DFT results

formula & space group & system & functional & remark & change in rigid work of separation per Pb atom relative to the pure crystal [eV] & rigid-block cohesive strength estimated at the separation of maximum traction in r2SCAN [GPa] & peak traction change Δσ_max/σ_max,0 relative to the pure crystal (estimated at the r²SCAN peak opening) [%] \\
\hline
Al & Fm3̄m & cleavage along a (111) plane doped with Pb at Al sites, 3.63 Pb atoms/nm² (1 per 4 primitive surface cells), charge-neutral supercell, cleaved between atomic layers 2.30 Å apart & PBEsol on rescaled r2SCAN geometries & not checked against measurements & -0.86 & 8.66 & -28.7 \\